O vacancy close to the Si(001)/Si4O5N2 interface, 0.3 Å into the amorphous Si4O5N2 from interface 1, total charge 0, reaction: Si-Si + H2S → Si-SH + H-Si by HISS (remark: one path at one site in one model; not checked against measurements) → energy of the initial state relative to the neutral site alone and H2S in the gas 0.09 eV, energy of the transition state relative to the neutral site alone and H2S in the gas 2.52 eV, energy of the final state relative to the neutral site alone and H2S in the gas -0.17 eV